Computed values

Within harmonic transition-state theory on r2SCAN+rVV10//rev-vdW-DF2, the reaction Ru(CH2CHCH2)2(cod)* → Ru(CH2CHCH2)(CH2CCH2)(cod)* + H* on Ru(0001) (cod: 1,5-cyclooctadiene) (remark: the same calculation in rev-vdW-DF2 missed its lab check on barriers; it probably has a faster way to split) is found to have a log10 of the forward rate constant in s⁻¹ (200 °C) of 12.2, a log10 of the forward rate constant in s⁻¹ (300 °C) of 12.4, a log10 of the forward rate constant in s⁻¹ (400 °C) of 12.5 and a log10 of the reaction probability per collision from the gas (300 °C) of 0.0.
Within harmonic transition-state theory on r2SCAN+rVV10//rev-vdW-DF2, HCl* + * → Cl* + H* on Mo(110), with * a surface site (remark: the same calculation in rev-vdW-DF2 missed its lab check on barriers; probably too high; no saddle, as the path falls straight to the products) is found to have a log10 of the forward rate constant in s⁻¹ (200 °C) of 11.5, a log10 of the forward rate constant in s⁻¹ (300 °C) of 11.9, a log10 of the forward rate constant in s⁻¹ (400 °C) of 12.1, a log10 of the backward rate constant in s⁻¹ (300 °C, per site at unit coverages) of -9.9 and a log10 of the reaction probability per collision from the gas (300 °C) of 0.0.